beta-TaNO (P2$_{1}$/c, #14), Se incorporated on the Ta sublattice, 1 in 8 / HSE06 / a-axis length 4.982 angstrom / lattice constant b 5.068 angstrom / c 5.200 angstrom / mean dopant-site bond length (CN = 7) 2.201 angstrom / relative change in volume per atom 1.804 %
trigonal TiWP$_{2}$ (P$\bar{3}$m1, #164), neutral interstitial Ti, 36-atom cell / r2SCAN / DOS within ~0.4 eV of E$_{F}$ 0.452 states/eV per atom
monoclinic Y$_{6}$Zn$_{3}$Si$_{2}$Ge (C2/m, #12) / PET-OMat-S (machine-learned potential) / average volume per atom 22.2 Å³ per atom
orthorhombic NbWRh$_{2}$Ni$_{4}$ (Cmmm, #65) / HISS / average volume per atom 12.4 Å³ per atom